Computed values

r²SCAN with semicore states predicts that a Ga atom (bonded to 4 O at 1.84 to 1.95 Å) in InGaZnO4 with an amorphous structure (non-defective cell, melt-quench realization 1) (remark: such values missed their lab check; a learned potential made the glass) has a ⁷¹Ga QCC (C_Q) of 20.1 MHz.